RPBE on r²SCAN geometries predicts that Ag on the Nb site (Ag(Nb)) in NbSi2 (space group P6222, hexagonal) (rich limits set by the pure elements or spontaneous vacancies, ignoring other compounds) (remark: not checked against measurements) has a solution energy (Nb-rich, Ag from bulk Ag) of 3.71 eV and a solution energy (Si-rich, Ag from bulk Ag) of 2.13 eV.
r²SCAN+rVV10 predicts that initially bare (110)-oriented GaAs after a surface uptake of 4.4 × 10¹⁴ HBr/cm² (1.35 nm² cell) (remark: this method missed its lab check on level shifts) has a highest occupied level of the slab's upper half (relative to vacuum) of -6.12 eV and a lowest unoccupied level of the slab's upper half (relative to vacuum) of -4.53 eV.
r²SCAN+rVV10 predicts that the etch step (*Ge)(*Si)(*SiF)GeF + H(g) → (*Ge)(*Si)GeHF + *SiF• (H• breaking the Ge-Si dimer bond, from the Ge side) on F/Si0.5Ge0.5(100)-(2×1) at a coverage of one F on each dimer atom (at a site with one Ge that starts bonded to F at 1.75, Si at 2.40, Si at 2.47 and Ge at 2.44 Å, whose 2.47 Å bond breaks, 1.22 nm² cell) (remark: its k-points omit Γ, so the gap may be too wide; one random arrangement of the alloy) has a highest occupied level of the slab (before the step, relative to vacuum) of -7.05 eV and a lowest unoccupied level of the slab (before the step, relative to vacuum) of -5.64 eV.
DFT-PBEsol predicts that perovskite (BaTiO3)_8 containing 1 Ba-site Na and 1 Ti-site Ta (one quasi-random cell, stress-free, space group Cm, pseudocubic axes a ≤ b ≤ c) (remark: not checked against measurements; includes local shifts around the defects) has a mean polar displacement of Ti along a of 0.100 Å, a mean polar displacement of Ti along b of 0.100 Å and a mean polar displacement of Ti along c of 0.099 Å.
DFT (r2SCAN) predicts that TiSi2 (space group P6222) (C40 structure, in shear on (0001) along [-12-10], other stresses relaxed) has a distance between the Si-Si neighbours that the load stretches most (at 17.5% shear strain) of 2.626 Å, a distance between the Si-Si neighbours that the load stretches most (at 21% shear strain) of 2.667 Å and a distance between the Si-Si neighbours that the load stretches most (at 24.5% shear strain) of 2.715 Å.
rev-vdW-DF2 gives one Hf dopant atom occupying a lattice site in the surface plane of FM Ni(100) a height of Hf above the clean surface's top atoms of 0.35 Å, a displacement of Hf from the lattice site of 0.35 Å, a distance from Hf to the nearest Ni of 2.53 Å, a Bader charge of Hf of 1.34 e, a change in the slab's magnetic moment of -3.6 μB and a largest displacement of a host atom of 0.03 Å.
rev-vdW-DF2 predicts that the reaction PH3* → PH2* + H* on Cu(111) (remark: not checked against measurements) has a reaction energy (each species adsorbed separately) of -0.14 eV.
r²SCAN+rVV10 gives a gain peak (mostly the O-H stretch of hydrogen-bonded OH bonded to Si) in the infrared difference spectrum (after less before, reacting groups only, field normal to the surface, 20 cm-1 line width) of the step O-Ru(C5H5)* + H2O → O-Ru(OH)* + CpH (earlier: RuCp2 binds at O-H and loses Cp as CpH) on (101) surface of α-cristobalite SiO2 with 4.9 Q³ silanols/nm² (1.6 nm² cell) (remark: not checked against measurements; the product may have lower forms) an infrared intensity gained (per cell, as that of one line of the same height) of 73 km/mol.
PBEsol with a finer k-mesh on r²SCAN+rVV10 geometries gives a shorted capacitor of tetragonal (P4mm) PbZr0.5Ti0.5O3 (001) between Ru(0001) electrodes (11 cation planes thick, ending in PbO, ordered alloy, hcp Ru strained to fit the film, single domain) (remark: the same calculation in HSE06 missed its lab check; an interface reacted) an electron barrier (interface that the polarization points away from) of 0.66 eV, an electron barrier (interface that the polarization points toward) of 1.24 eV, a hole barrier (interface that the polarization points away from) of 1.72 eV and a hole barrier (interface that the polarization points toward) of 1.14 eV.
transition-state theory on r²SCAN+rVV10 predicts that a single Na atom adsorbed on the Cl-passivated Si(100)-2×1 surface with one Cl per dimer atom (remark: this method missed its lab check on barriers; may depend on the cell and k-mesh) has a rate per path of hopping in the easiest direction (25 °C) of 35 s⁻¹, a rate per path of hopping in the easiest direction (100 °C) of 4900 s⁻¹, a rate per path of hopping in the easiest direction (250 °C) of 1.4e+06 s⁻¹ and a rate per path of hopping in the easiest direction (400 °C) of 3.1e+07 s⁻¹.
DFT-PBEsol gives the band of the Al-O stretch of O bonded to Al, C and two Mo (mixed with the rock of CH3 bonded to C; skeletal bend at Mo bonded to Al, 10 Mo and O; the lower in wavenumber of 2 such; one mode per cell) at the reacting site after the step AlMe2(OiPr) → AlMe(OiPr)* + Me* on clean Mo(110) (1.1 nm² cell) (remark: not checked against measurements; the product may have lower forms) an infrared intensity (per cell, field normal to the surface) of 0.7 km/mol.
r²SCAN+rVV10 gives the band of the rock of CH3 bonded to C (mixed with the rock of CH3 bonded to N; rock of CH2 bonded to C and N; the highest in wavenumber of 3 such; 2 modes per cell) at the reacting site after the step Hf(NEtMe)4 → Hf(NEtMe)3* + NEtMe* on bare β-Si3N4(0001) (1.5 nm² cell) (remark: such values missed their lab check in r2SCAN+rVV10; the product may have lower forms) a harmonic wavenumber (intensity-weighted mean) of 1221 cm-1.
hybrid DFT (HSE06) gives Hf on the Sb site (Hf(Sb)) in stibnite (Sb2S3) (on the 4c site with 5 S neighbours at a mean 2.70 Å) (remark: this method missed its lab check) a highest stable charge of 1 e and a lowest stable charge of -1 e.
RPBE on rescaled r²SCAN geometries gives one additional C atom incorporated in an amorphous Ti42C17N41 matrix (in one cell, at the highest saddle of the easiest endless path, with nearby atoms C 1.36, Ti 2.00, Ti 2.01, Ti 2.22 Å away, without zero-point energy) (remark: not checked against measurements; the glass itself settled at a saddle, which makes this unsure; a most stable site has a host atom moved to another place, and a lower one may have been missed; an unconverged hop may be higher; exchange with the host's own atoms wasn't searched, and may be easier; for H in metallic glasses such barriers are mostly above the measured ones; a learned potential made the glass) an activation energy of diffusion of 3.23 eV.
r²SCAN ΔSCF gives an O atom (neighbours In at 2.15 Å (which has 6 O), In at 2.20 Å (5 O), In at 2.25 Å (6 O), In at 2.28 Å (6 O)) in amorphous In2O3 (defect-free, quenched sample 6) (remark: not checked against measurements; a learned potential made the glass) a core-level O 1s binding-energy shift (relative to its element's mean in the defect-free film) of 0.10 eV.
DFT (r2SCAN) gives interstitial O in amorphous In-Zn oxide (In:Zn = 1:1) (charge -2, as an oxide ion, with O bonded to Zn at 1.95 Å, In at 2.11 Å, In at 2.19 Å) (remark: a learned potential made the glass) a highest harmonic wavenumber of the defect's atoms, with the host held of 515 cm-1 and a Bader charge of that O of -1.30 e.
DFT (r2SCAN) predicts that He migration by the interstitial mechanism in RuSi (space group Pm-3m) (at the highest saddle for diffusion in three dimensions, He next to 2 Ru and 3 Si) (remark: rough, from a coarse k-mesh) has a relaxation volume of 11.7 Å³.
optB88-vdW on rev-vdW-DF2 geometries predicts that an ordered monolayer of the phosphonic acid C4H11O3P (R-PO(OH)2 → RPO3H* + H*, R = butyl, H* on a surface anion) on bare GaN(10-10) (remark: not checked against measurements; a small difference, which magnifies errors; at one density or more, protons moved, so the layer isn't quite the equation's product) has a reaction energy per added molecule (on going from 2.43 to 3.04 per nm², negative if favourable) of -6.0 eV and a reaction energy per added molecule (on going from 3.04 to 4.06 per nm², negative if favourable) of -2.2 eV.
RPBE at r²SCAN's lattice predicts that Si on Sb's site next to Te on Sb's site in zinc-blende GaSb (space group F-43m) (charge 0, Cs symmetry, local vibrational mode: the highest of 3) has a harmonic wavenumber (64-site cell, one k-point) of 362 cm-1.
RPBE//r²SCAN+rVV10 predicts that a neutral Ca atom on In's site in clean InN(0001)-(2×2) surface with In adatoms (1.30 nm² cell) (remark: r2SCAN+rVV10 missed its lab check; includes a rearrangement of the surface; its electronic state is in doubt; the polar slab has an unscreened field; the reference's carrier lies at the surface, so it depends on that one's depth) has a segregation energy from the fifth atomic layer to an adatom's place (negative if favourable) of 1.27 eV, a segregation energy from the fifth atomic layer to the top atomic layer (a site that bears an adatom) (negative if favourable) of -0.67 eV, a segregation energy from the fifth atomic layer to the top atomic layer (a threefold site) (negative if favourable) of -0.83 eV and a segregation energy from the fifth atomic layer to the third atomic layer (negative if favourable) of -0.12 eV.
optB88-vdW//rev-vdW-DF2 gives the reaction Pt(cyclo[C(CH2)CHCHCHCH])(CH3)3* → Pt(CH3)3* + cyclo[C(CH2)CHCHCHCH]* on Pt(111) (remark: this method puts whole depositions too far uphill; an adsorbate's ring lies on the surface, and has nearly left its metal) a reaction energy (each species adsorbed separately) of -1.21 eV.
r²SCAN molecular dynamics gives one impact of a neutral 25 eV He atom on bare W(100) (incident along the normal, on a line that passes 1.18 Å from W at the top and 1.79 Å from W at the top, slab at 0 K) (remark: one trajectory, not a mean) a greatest depth of the He (below the host's highest atom, negative above it) of 3.49 Å, a closest approach of the projectile to any W atom of 1.07 Å and a greatest recoil energy of any of the slab's W atoms of 2.18 eV.
PBEsol on HSE06 geometries predicts that the Ti–N complex (Ti(Si)–N(i)) in 4H-SiC (space group P63mc, hexagonal) (4H polytype, charge +2, spin 1/2, on the quasi-cubic site of Si, about Cs symmetry) has a net spin on all the C atoms of 0.39 electrons, a net spin on all the N atoms of 0.42 electrons, a net spin on all the Si atoms of 0.19 electrons and a net spin on all the Ti atoms of 0.01 electrons.
r²SCAN+rVV10 predicts that Mg-Zr co-doped h-BN-like Al0.75Sc0.25N (4.17% Mg, 4.17% Zr of cation sites), constrained to be planar (stress-free, one quasi-random Al32Sc12Zr2Mg2N48 cell) has an effective coordination number of Mg of 4.7, a mean bond length of Mg of 2.112 Å, an effective coordination number of N of 4.5 and a mean bond length of N of 2.010 Å.
optB88-vdW on rev-vdW-DF2 geometries gives an ordered monolayer of the thiol C6H6S (R-SH → RS* + H*, R = phenyl, H* on a surface anion) on unmodified AlN (10-10) surface (4.32 molecules per nm², 2 per cell) (remark: this kind of calculation missed its lab check; such changes were mostly too negative) a change in work function on coating (the step in the vacuum level, with no band bending) of -0.26 eV.
PBE0-D3(BJ)//ωB97X-D3(BJ) predicts that the gas-phase dissociation Sb(NEtMe)2(OH) → Sb(NEtMe)2 + OH (remark: not checked against measurements) has a bond dissociation energy at 0 K of 3.53 eV.
rev-vdW-DF2 gives CH2OH on Ir(111) with 2.9 preadsorbed CH2CHCH2 per nm² (1.03 nm² cell) (remark: this method missed its lab check on clean surfaces) a formation energy (against CH4(g), H2O(g) and H2(g)) of 1.08 eV and a change in adsorption energy from the clean surface (positive if weaker) of 0.33 eV.
ωB97M-V/SMD//B3LYP-D4 predicts that the aqueous cleavage of the B-O bond of B(OH)2-OSi(OH)3 (a cluster model of borosilicate glass) by HF (1 further explicit water, etchant at 1 mol/L, associative path) (remark: this method missed its lab check) has an electronic energy of the third intermediate relative to the separated reactants (adduct) of -9.8 kJ/mol, an electronic energy of the fourth transition state relative to the separated reactants (B-O breaks) of -7.9 kJ/mol and an electronic energy of the product complex relative to the separated reactants of -31.7 kJ/mol.
rev-vdW-DF2 predicts that H2 adsorbed on Si-terminated PtSi(011) (axes b < a < c) precovered with 12.7 Pt per nm² (1.58 nm² cell) (remark: this method missed its lab check on clean surfaces; the surface itself rearranges; the layer rearranges into a lower form than its reference; it may split as it lands; the layer is metastable) has an adsorption energy (negative if bound) of -0.18 eV.
r²SCAN molecular dynamics predicts that the recoil ejection of Hf from the surface of bare m-HfO2(-111) surface (kick 25° from the outward normal at a random open azimuth to the Hf atom, which has 6 Hf-O bonds to the surface and lies 0.91 Å below the highest atom, 1.31 nm² cell at 0 K, one trajectory after a recoil of 28.91 eV, the departing fragment being the kicked atoms with any ligands that hung on them, less any that have broken away) (remark: may be off, as the trajectory didn't conserve energy well) has a rise of the departing fragment (at 94.41 fs) of 3.51 Å, a rise of the departing fragment (at 120 fs) of 4.01 Å, a rise of the departing fragment (at 152.74 fs) of 4.52 Å, a rise of the departing fragment (at 186.73 fs) of 5.02 Å, a rise of the departing fragment (at 218.57 fs) of 5.52 Å and a rise of the departing fragment (at 260.73 fs) of 6.01 Å.
DFT (r2SCAN) predicts that an In atom (bonded to 6 O; 3.95 Å from the defect) at an O vacancy holding one H (charge +1; as H on metal; the missing O was bonded to 3 Ga; nearest metals Ga at 1.7 Å, Ga at 1.9 Å, Ga at 2.4 Å, Ga at 3.6 Å and Ga at 3.8 Å) in amorphous multicomponent oxide with In, Ga and Zn cations in a mole ratio of 1:4:1 (remark: not checked against measurements; a learned potential made the glass; without the cell's charged background, about 0.2 eV higher per unit of positive charge; with the core hole its sign may differ) has an initial-state In 1s binding-energy shift (relative to its element's mean in the defect-free film) of -0.25 eV and an initial-state In 1s binding-energy shift (relative to the same atom without the defect) of 0.09 eV.
DFT (r2SCAN) predicts that amorphous indium hafnium zinc oxide (In:Hf:Zn = 3:1:2 in atomic ratio) with interstitial hydrogen (charge +1, as a hydroxyl whose O is bonded to In at 2.08 Å, In at 2.10 Å, with the next O 1.6 Å from H) (remark: a learned potential made the glass; this method's wavenumbers just missed their lab check) has a harmonic O-H stretch wavenumber of 2928 cm-1, a O-H bond length of 1.002 Å and a Bader charge of H of 0.61 e.